Computed values

gaseous IrCl3Br, name: bromotrichloroiridium by r2SCAN-D4//ωB97X-D3(BJ) (remark: not checked against measurements; a ground state's spin is unsure) -> vertical ionization energy 9.90 eV, adiabatic ionization energy 9.03 eV, vertical electron affinity 3.90 eV, adiabatic electron affinity 4.13 eV